formula  symmetry  method  remark  result
Sc2O3(110) (bixbyite structure)–Nb(110) interface  -  r²SCAN+rVV10 with HSE06 band edges  -  electron barrier height 1.53 eV
Cu3Au(111) on HfO2(001) (tetragonal zirconia structure)  -  r²SCAN+rVV10  -  interfacial separation 2.15 Å
Er5Si3 in contact with Si(111)  -  r²SCAN with HSE06 band edges  4f levels left out  electron barrier height 0.303 eV; hole barrier height 0.816 eV
BeZn2P2  P42/nmc  r²SCAN  -  shear elastic modulus 46 GPa; Young's modulus of elasticity 116 GPa